First-principles data

According to PBE, AgPb (P4/mmm, #123) ((1+1) SL) has a c-axis resistivity scaling figure of merit (ρ_0λ) of 10.57 10⁻¹⁶ Ω m².
At the PBE level, α-hafnium metal shows a c-axis resistivity scaling figure of merit (ρ_0λ) of 11.79 10⁻¹⁶ Ω m².
At the PBE level, NiIr (P4/mmm) (1 + 1 superlattice) shows a c-axis resistivity scaling figure of merit (ρ_0λ) of 5.165 10⁻¹⁶ Ω m².